DFT results

Within r2SCAN on r2SCAN+rVV10 geometries, a surface Cu atom (bonded to H and 9 Cu, and to Al of the adsorbate; 0.1 Å above the adsorbate-free surface's top heavy atom; one of 2 alike) beside intact adsorbed AlH3(NMe3) on adsorbate-free Cu(111) (θ = 1.14 nm⁻²) (remark: at best metastable, as a reacted form is lower) is found to have a ground-state Bader charge of Cu of -0.09 e and a Cu Bader charge (core-hole state, incl. hole charge) of 0.45 e.